First-principles data

| crystal | system | theory | remark | reaction energy at infinite separation of the adsorbed species [eV] |
|---|---|---|---|---|
| surface reaction Si3H8_ad → SiH3SiH2SiH2_ad + H_ad on Si-terminated CoSi2(111) in the presence of 9.0 coadsorbed Cl per nm² | 1.12 nm² surface supercell | RPBE//rev-vdW-DF2 | not checked against measurements; the surface itself rearranges; the layer rearranges into a higher form than its reference, and a lower one may exist; may include a further rebuilding of the surface | 1.71 |
| elementary step AlH2(CH2CHCH2)* + * → AlH(CH2CHCH2)* + H* on Ni2Al3(10-11) with Al termination | - | optB88-vdW//rev-vdW-DF2 | this method puts whole depositions too far uphill | -0.28 |